Computed values

* C54-TiSi$_2$(111)/Si(001) interface with Mo substituted for Ti, 0.56×10¹⁴ per cm²: DFT-r2SCAN (remark: an idealized interface; this method failed its lab check) interface segregation energy relative to bulk C54-TiSi$_2$ -0.07 eV, dopant-induced shift of the electron Schottky barrier -0.01 eV
* ZrO$_2$(111) (Fm$\bar{3}$m) deposited on Sr$_2$PdO$_3$(001) (Immm): r²SCAN+rVV10 with HSE06 band edges valence band lineup (ZrO$_2$ measured from Sr$_2$PdO$_3$) -1.84 eV, conduction band lineup (ZrO$_2$ measured from Sr$_2$PdO$_3$) 1.13 eV